With r2SCAN+rVV10, we obtain for a free-standing (111) film of 3 cation layers cut from monoclinic (P21/c) ZrO2 (with 4 × (O replaced by 2 F) on each face per 49 Å² cell) (remark: the same calculation in HSE06 missed its lab check; the k-mesh can miss a band edge) an IE from the bulk valence band edge (two-face mean) of 9.59 eV.

Calculations on a slab model of the monoclinic Hf0.5Zr0.5O2 (001) surface (P21/c, free-standing, 8 cation layers) (Hf and Zr in alternate planes, with 2 H2O taken up on each face per 27 Å² cell) with one-shot HSE06 on r2SCAN+rVV10 orbitals and geometries (remark: this method missed its lab check; sensitive to the arrangement of H; the k-mesh can miss a band edge) yield a depth of the bulk valence band maximum below the higher of the two surface vacuum levels of 7.21 eV and an ionization energy from the bulk VBM at the surface with the lower vacuum level of 6.91 eV.

With one-shot HSE06 on r2SCAN+rVV10 orbitals and geometries, we obtain for a free-standing (111) slab of nonpolar orthorhombic (Pbcn) HfO2 with 5 cation layers (indexed on a 4.9 × 5.7 × 5.2 Å cell, with 1 HF taken up on each face per 48 Å² cell) (remark: this method missed its lab check; sensitive to the arrangement of H; the k-mesh can miss a band edge) an IE from the bulk valence band edge (two-face mean) of 8.79 eV.